With PET-MAD (a learned potential), we obtain for a Σ19(116) grain boundary in Mo with its roomy atom taken out, in a 2-fold cell a segregation energy per defect of -0.172 eV, a boundary energy of 2.53 J/m² and an excess volume of 0.449 Å.
Calculations on O/Pb(111) (ε = +8%) with PET-MAD (a learned potential) yield a O adsorption energy at 1/4 ML of -2.55 eV, a O adsorption energy from 1/4 to 1/2 ML of -2.64 eV, a O adsorption energy from 1/2 to 1 ML of -2.57 eV and a upright O vibration at 1/4 ML of 223 cm⁻¹.
With PET-MAD (a learned potential), we obtain for a Σ13(320) grain boundary in Cu with C for its roomy atom and S for its tight atom, in a 2-fold cell a segregation energy per defect of 0.476 eV and an excess volume of 0.909 Å.
With r²SCAN (our DFT code, on a learned potential's structure), we obtain for a Σ5(310) grain boundary in Cu with a vacancy at the tight site in a 2-fold supercell a specific resistance of 0.1642 fΩ m².
Calculations on Sb for Si in plane 1 (site 1, with 2 Ti and 3 Si as neighbours) at a contact of amorphous Ti0.50Si0.50 on Si, sample 15 with PET-MAD (a learned potential, unrelaxed) yield a segregation energy from the bulk of -0.186 eV.
Calculations on the sulfur dopant at void site 1, surrounded by 2 Ti and 5 Si atoms, in an amorphous Ti0.50Si0.50 contact layer on silicon (wide sample 8) with PET-MAD (a learned potential, unrelaxed) yield a segregation energy from the bulk of 0.771 eV.
With r²SCAN (VASP, on a learned potential's structure, spin orbit: False), we obtain for Ge hopping along O-Sn(for Si⁴⁺)-O at a Si(110)/SiO2 interface, model A (around 1: Si-O-Si 125° and 138°) at +4.0% strain an energy change in the hop of 0.0129 eV and a migration barrier of 1.74 eV.
With PET-MAD (a learned potential), we obtain for germanium hopping along O-Si⁴⁺-O at the -1.0%-strained Si(111)/SiO2 interface (model A, around site 4, Si-O-Si bond angles of 124° and 127°) a formation energy relative to the atom in crystalline Si of 5.26 eV and an energy change in the hop of -0.313 eV.
Calculations on a Σ19(116) grain boundary in Cu, second form, with Si in hole 1 and Si in hole 2 and H in hole 3 with PET-MAD (a learned potential) yield a segregation energy per defect of 0.182 eV, a boundary energy of 1.04 J/m² and an excess volume of 0.839 Å.
With r²SCAN (our DFT code, on a learned potential's structure), we obtain for the C-doped Ru (11-21) GB (interstitial site 1) a specific resistance of 0.6416 fΩ m².
Calculations on oxygen on a monolayer of W on Mo(110) with r²SCAN (our DFT code) yield a O adsorption energy at 1/4 ML of -4.29 eV, a change in work function at 1/4 ML of 0.01 eV and a upright O vibration at 1/4 ML of 518 cm⁻¹.
With a tunnelling model on HSE06 with spin–orbit coupling, we obtain for substitutional In on Si site 2 (3 Co and 4 Si neighbors) in layer 1 of the a-Co0.50Si0.50/Si interface (sample 1) a log10 of the contact resistivity in Ω cm² of -9.02.
Calculations on substitutional As on Ge site 1 (3 Ge and 1 Si neighbors) in the film of the amorphous Ti0.50(Si,Ge)0.50/Si0.5Ge0.5 contact (sample 17) with PET-MAD (a learned potential, unrelaxed) yield a segregation energy from the bulk of -0.332 eV.
Calculations on H diffusion along Si⁰–Si¹⁺–O in model H of a thick SiO2/Si(001) interface (entry 29, d(Si–Si) = 2.36 Å, ∠Si–O–Si = 145°) with HSE06 (VASP, on a learned potential's structure) yield a formation energy relative to the atom in crystalline Si of -0.317 eV and a migration barrier of 0.415 eV.
Calculations on O hopping along O-Si⁴⁺-O at a Si(001)/SiO2 interface, model A (around 20: Si-O-Si 144° and 132°) with charge +1 with PET-MAD (a learned potential) yield an energy change in the hop of -0.0448 eV and a migration barrier of 0.783 eV.
With a tunnelling model on HSE06 with spin–orbit coupling, we obtain for a-Ti0.33(Si,Ge)0.67/Si0.5Ge0.5 contact sample 2 with B incorporated on Ge site 3 (layer 1, neighbouring atoms: 1 Ti, 2 Ge, 1 Si) a log10 of the contact resistivity in Ω cm² of -8.81.
With MP2 (Psi4), we obtain for H3Si–SeH bond insertion by Al(CH3) a binding energy of the complex of 17.04 kJ/mol, an insertion barrier of 34.90 kJ/mol and a reaction energy of -185.69 kJ/mol.
With OrbMol (a learned potential, on PBE0 structures), we obtain for molecular (HO)3Si-OCH3 a Si-O bond energy of 5.315 eV and a reaction energy with a CF radical of -3.138 eV.
With r²SCAN, we obtain for a Σ7(123) grain boundary in Ir with Si in hole 1 a segregation energy per defect of -1.30 eV and an excess volume of 0.667 Å.
Calculations on a Σ13(510) grain boundary in W with B at interstitial site 1 and Si at the roomy substitutional site with r²SCAN (our DFT code, on a learned potential's structure) yield a specific resistance of 1.275 fΩ m².
With LDA (CP2K, unrelaxed, minimal basis), we obtain for a Cu Σ13(134) GB with S substituted for Cu at the open site a specific resistance of 0.5771 fΩ m².
With r²SCAN (our DFT code, unrelaxed), we obtain for substitutional As on Ge site 2 of plane 2, with 4 Ge nearest neighbors, in sample 1 of an amorphous Ti0.50Ge0.50 contact to Ge a segregation energy from the bulk of -0.4 eV and a shift of the electron barrier of -0.347 eV.
Calculations on Se replacing Si in atomic plane 1 of the interface between amorphous Ti0.50Si0.50 and Si (site 4, coordinated to 3 Ti and 2 Si, wide sample 4) with r²SCAN (VASP, relaxed) yield a segregation energy from the bulk of -2.33 eV, a shift of the electron barrier of 0.0341 eV and a volume added by the dopant of 7.10 Å³.
Calculations on the Ga impurity occupying the Si site with 2 Ge and 2 Si neighbours on the film side of the interface between Si0.5Ge0.5 and amorphous Ti0.50(Si,Ge)0.50 (site 1, sample 11) with HSE06 with spin–orbit coupling yield a segregation energy from the bulk of -0.815 eV and a shift of the electron barrier of 0.145 eV.
Calculations on substitutional Ga on Si site 4 of plane 3, with 4 Si nearest neighbors, in sample 14 of an amorphous Ti0.50Si0.50 contact to Si with r²SCAN (VASP, relaxed) yield a segregation energy from the bulk of -0.881 eV, a shift of the electron barrier of 0.297 eV and a volume added by the dopant of 1.14 Å³.
Calculations on an oxygen adlayer on Al(111) with the second metal layer replaced by Re with r²SCAN (our DFT code) yield a O adsorption energy at 1/4 ML of -4.47 eV and a upright O vibration at 1/4 ML of 474 cm⁻¹.
Calculations on B for Si in plane 1 (site 2, with 1 Ti and 4 Si as neighbours) at a contact of amorphous Ti0.33Si0.67 on Si, sample 3 with a tunnelling model on r²SCAN (VASP, relaxed) yield a log10 of the contact resistivity in Ω cm² of -9.00.
Calculations on Sb for Ge in plane 4 (site 3, with 2 Ge and 2 Si as neighbours) at a contact of amorphous Ti0.50(Si,Ge)0.50 on Si0.5Ge0.5, sample 22 with r²SCAN (VASP, relaxed) yield a segregation energy from the bulk of -0.437 eV, a shift of the electron barrier of -0.626 eV and a volume added by the dopant of 7.24 Å³.
Calculations on substitutional Se on Si site 1 of plane 1, with 4 Si nearest neighbors, in sample 3 of an amorphous Ni0.50Si0.50 contact to Si with a tunnelling model on HSE06 with spin–orbit coupling yield a log10 of the contact resistivity in Ω cm² of -9.27.
With the mean of r²SCAN and BEEF-vdW, we obtain for adsorbed oxygen on a single-layer Ir skin on Os(0001) a O adsorption energy at 1/4 ML of -1.47 eV, a O adsorption energy from 1/4 to 1/2 ML of -1.21 eV, a O adsorption energy from 1/2 to 1 ML of -0.258 eV, a change in work function at 1/4 ML of 0.50 eV, a upright O vibration at 1/4 ML of 491 cm⁻¹ and an energy of swapping the top two layers under oxygen of -0.044 eV/atom.
With r²SCAN (our DFT code, free layers: 2, k points: 12, layers: 4), we obtain for O on 2 ML Be/Ni(111) under -3% strain a O adsorption energy at 1/4 ML of -4.45 eV and a O adsorption energy from 1/4 to 1/2 ML of -4.87 eV.
With LDA (CP2K, unrelaxed, minimal basis), we obtain for the O-doped Ru (10-11) grain boundary (dopant at interstitial position 1, cell enlarged 3-fold) a specific resistance of 0.3386 fΩ m².